Calculated properties

wurtzite AlN [P63mc], Mn on Al's site, charge +2, spin 1, about C3v symmetry, nucleus: Al with 4 N at 1.87 to 1.97 Å, 3.12 Å from the atom with the most spin, mean of 3 alike | r2SCAN on HSE06 geometries (remark: the isotropic part lacks core polarization) | ²⁷Al Fermi contact coupling A_iso 5.22 MHz | b(²⁷Al) = (A∥ − A_iso)/2 1.09 MHz